1. AlYN2 in P3m1, at p = 1.5 GPa: DFT (PBEsol) calculated band gap 1.78 eV
2. TaNi2 in I4/mmm, +2% uniaxial strain along [110], other dimensions held: r2SCAN meta-GGA calculated band gap 0.00 eV